1. L12 VIr₃, (311) surface plane, 4.6 Å thick layer: HSE12s WF 5.05 eV
2. FrCuAs [C2/m]: PET-MAD-S 1.6 (machine-learned potential) cell volume per atom 31.9 Å^3/atom
3. Ti₃PdNi₂ [P4/mmm], (110) surface plane, 7.9 Å thick layer: HSEsol (remark: doubtful: it includes the strain energy of another functional's geometry) surface energy γ 1.80 J/m^2
4. Ga₃BP₄ [Amm2], Al on the B site, substitution level 1/4: r2SCAN lattice parameter along the a axis 3.733 Å, unit-cell edge length b 7.480 Å, c-axis lattice parameter 10.61 Å, average distance from the dopant site to its 4 nearest neighbors 2.397 Å, change in average atomic volume 2.937 %
5. Ba₂AgCu [R3m], (112̄0) surface plane, 4.6 Å thick layer: PET-OMat-S (machine-learned potential) surface energy γ 0.42 J/m^2
6. MgNb₂Ir₃ [P4/mmm]: LDA DOS near EF (about ±0.2 eV) 0.803 states/eV per atom
7. Ba₂TiSnO₆ [Amm2], neutral Sn self-interstitial, relative to the pure elements, supercell of 30 atoms: PBEsol E_f 8.92 eV
8. CoTeBr [R3m]: PBEsol+DMFT highest long-lived on-site d-electron moment in the paramagnetic (PM) phase 0.036 Bohr magnetons, highest instantaneous on-site magnetic moment of the d electrons 1.358 Bohr magnetons
9. Cr3Si-type Nb₃Pt, Al on the Pt site, substitution level 1/8: r2SCAN lattice parameter along the a axis 5.172 Å, average distance from the dopant site to its 12 nearest neighbors 2.856 Å, change in average atomic volume 0.024 %
10. Ta2MoWIr6Co6 [Imm2]: vdW-DF-cx (remark: doubtful: the result may owe much to the strain of another method's geometry) DOS near EF (about ±0.4 eV) 0.757 states/eV per atom
11. MgGa₂ [P6₃/mmc], (0001) surface plane, 13.6 Å thick layer: HISS (remark: doubtful) DOS near EF (about ±0.2 eV) 0.292 states/eV per atom
12. PdIn [Pm-3m], Bi substituting for Pd, 1 in 16: optB88-vdW (remark: doubtful: it includes the strain energy of another functional's geometry) energy of substitution 2.49 eV
13. CoNiGe [Pmc2₁], (100) surface plane, 9.4 Å thick layer: HISS magnetic moment 0.64 μ_B/atom
14. Sr₃Pt₇Zn₂ [C2/m], neutral Zn self-interstitial, supercell of 48 atoms: r2SCAN DOS near EF (about ±0.4 eV) 0.378 states/eV per atom
15. strontium monogermanide, (001) thin film, ~10 Å thick, outermost Sr replaced by Ba: LDA DOS near EF (about ±0.2 eV) 0.642 states/eV per atom
16. YbAu₃ [Pmmn], (100) surface plane, 4.9 Å thick layer: PBEsol surface energy γ 0.90 J/m^2